First-principles data

Task: estimate the r2SCAN+rVV10 result for the (102) surface of RbPb2F5 in I4/mcm.
Answer: surface formation energy 0.30 J/m^2

Task: estimate the HSE06, with r2SCAN's spin-orbit correction result for the zinc beryllium telluride ZnBe$_{2}$Te$_{3}$ in Imm2 (light: lamp, lifetime: 1, gap: HSE06, bands: semilocal).
Answer: calculated absorber band gap in the cell 2.42 eV